Computed values

the reaction Ru(tmm)(CO)3(g) + 6 Al(CH3)3(g) → RuAl6(s) + CH3CCH(g) + 1/2 C2H2(g) + 3 CO(g) + 1/2 H2(g) + 18 CH3(g) (tmm: trimethylenemethane) was studied in optB88-vdW//rev-vdW-DF2 (remark: this method missed its lab check, putting depositions too far uphill), where its reaction energy from total electronic energies equals 35.08 eV, its Δ_rG at 200 °C, p_i = 1 bar for every gas equals 22.88 eV, its Δ_rG at 300 °C, p_i = 1 bar for every gas equals 20.72 eV and its Δ_rG at 400 °C, p_i = 1 bar for every gas equals 18.59 eV. the reaction Rh(Me-amd)(CO)2(g) + N2H4(g) → Rh(s) + 4 HCN(g) + 2 CO(g) + 9/2 H2(g) (Me-amd: N,N'-dimethylacetamidinate) was studied in r2SCAN+rVV10//rev-vdW-DF2 (remark: this method missed its lab check, putting depositions too far uphill), where its reaction energy from total electronic energies equals 8.05 eV, its Δ_rG at 200 °C, p_i = 1 bar for every gas equals 1.13 eV, its Δ_rG at 300 °C, p_i = 1 bar for every gas equals -0.03 eV and its Δ_rG at 400 °C, p_i = 1 bar for every gas equals -1.19 eV. the reaction 1/2 Ni2Si(s) + SiH2Cl2(g) → NiSi(s) + 1/2 SiCl4(g) + H2(g) was studied in optB88-vdW//rev-vdW-DF2 (remark: not checked against measurements), where its reaction energy from total electronic energies equals -0.22 eV, its Δ_rG at 200 °C, p_i = 1 bar for every gas equals -0.40 eV, its Δ_rG at 300 °C, p_i = 1 bar for every gas equals -0.42 eV and its Δ_rG at 400 °C, p_i = 1 bar for every gas equals -0.45 eV. Within RPBE//rev-vdW-DF2, the reaction 4/3 RhAl(s) + RhCp(CO)2(g) → 2/3 Al2O3(s) + 7/3 Rh(s) + 23/4 C(s) + 5/4 CH4(g) (remark: this method missed its lab check, putting depositions too far uphill) is found to have a reaction energy from total electronic energies of -4.88 eV, a Δ_rG at 200 °C, p_i = 1 bar for every gas of -4.30 eV, a Δ_rG at 300 °C, p_i = 1 bar for every gas of -4.18 eV and a Δ_rG at 400 °C, p_i = 1 bar for every gas of -4.06 eV. Within RPBE//rev-vdW-DF2, the reaction Ru(acac)3(g) + 33/17 BH3(g) → Ru(s) + 33/17 BH2OC(CH3)(CHC(CH3)(O))(g) + 15/17 CH3CHO(g) + 1.456 C2H4(g) + 0.6176 CO2(g) (acac: acetylacetonate) (remark: this method missed its lab check, putting depositions too far uphill) is found to have a reaction energy from total electronic energies of -3.79 eV, a Δ_rG at 200 °C, p_i = 1 bar for every gas of -5.31 eV, a Δ_rG at 300 °C, p_i = 1 bar for every gas of -5.63 eV and a Δ_rG at 400 °C, p_i = 1 bar for every gas of -5.95 eV. the reaction Rh(EtCp)(CO)2(g) → Rh(s) + 23/4 C(s) + CO2(g) + 9/4 CH4(g) was studied in RPBE//rev-vdW-DF2 (remark: this method missed its lab check, putting depositions too far uphill), where its reaction energy from total electronic energies equals -2.69 eV, its Δ_rG at 200 °C, p_i = 1 bar for every gas equals -3.86 eV, its Δ_rG at 300 °C, p_i = 1 bar for every gas equals -4.08 eV and its Δ_rG at 400 °C, p_i = 1 bar for every gas equals -4.28 eV. the reaction Pt(CH3)2(cod)(g) + SiCl4(g) → PtSi(s) + 2 CH2CHCCH(g) + 2 CH3(g) + 4 HCl(g) (cod: 1,5-cyclooctadiene) was studied in r2SCAN+rVV10//rev-vdW-DF2 (remark: this method missed its lab check, putting depositions too far uphill), where its reaction energy from total electronic energies equals 10.69 eV, its Δ_rG at 200 °C, p_i = 1 bar for every gas equals 4.98 eV, its Δ_rG at 300 °C, p_i = 1 bar for every gas equals 3.96 eV and its Δ_rG at 400 °C, p_i = 1 bar for every gas equals 2.94 eV. Within r2SCAN+rVV10//rev-vdW-DF2, the reaction Sc(acac)3(g) + 3 [AlCl3]2(g) + 6 H2(g) → Al3Sc(s) + 3 Al(acac)Cl2(g) + 12 HCl(g) (acac: acetylacetonate) (remark: this method missed its lab check, putting depositions too far uphill) is found to have a reaction energy from total electronic energies of 13.91 eV, a Δ_rG at 200 °C, p_i = 1 bar for every gas of 10.29 eV, a Δ_rG at 300 °C, p_i = 1 bar for every gas of 9.55 eV and a Δ_rG at 400 °C, p_i = 1 bar for every gas of 8.82 eV. the reaction Ir(CH2CHCH2)3(g) → Ir(s) + 3 CH2CCH2(g) + 3/2 H2(g) was studied in optB88-vdW//rev-vdW-DF2 (remark: this method missed its lab check, putting depositions too far uphill), where its reaction energy from total electronic energies equals 3.25 eV, its Δ_rG at 200 °C, p_i = 1 bar for every gas equals 0.03 eV, its Δ_rG at 300 °C, p_i = 1 bar for every gas equals -0.53 eV and its Δ_rG at 400 °C, p_i = 1 bar for every gas equals -1.08 eV. the overall reaction MoBr₄(g) + 4 SiH(CH₃)₃(g) → Mo(s) + 4 SiBr(CH₃)₃(g) + 2 H₂(g) was studied in r2SCAN+rVV10//rev-vdW-DF2 (remark: this method missed its lab check, putting depositions too far uphill), where its reaction energy from total electronic energies equals -2.97 eV, its Δ_rG at 200 °C, p_i = 1 bar for every gas equals -3.28 eV, its Δ_rG at 300 °C, p_i = 1 bar for every gas equals -3.33 eV and its Δ_rG at 400 °C, p_i = 1 bar for every gas equals -3.39 eV. the reaction RuSi(s) + SiH2Cl2(g) → 1/2 Ru2Si3(s) + 1/2 SiCl4(g) + H2(g) was studied in RPBE//rev-vdW-DF2 (remark: not checked against measurements), where its reaction energy from total electronic energies equals -0.23 eV, its Δ_rG at 200 °C, p_i = 1 bar for every gas equals -0.40 eV, its Δ_rG at 300 °C, p_i = 1 bar for every gas equals -0.43 eV and its Δ_rG at 400 °C, p_i = 1 bar for every gas equals -0.46 eV. Within rev-vdW-DF2, the reaction IrH(PF3)4(g) + 5 AlH3(N(CH3)3)(g) → IrAl(s) + 4 AlF3(g) + 5 N(CH3)3(g) + 2 H2(g) + 4 PH3(g) (remark: this method missed its lab check, putting depositions too far uphill) is found to have a reaction energy from total electronic energies of -9.04 eV, a Δ_rG at 200 °C, p_i = 1 bar for every gas of -15.74 eV, a Δ_rG at 300 °C, p_i = 1 bar for every gas of -17.05 eV and a Δ_rG at 400 °C, p_i = 1 bar for every gas of -18.36 eV.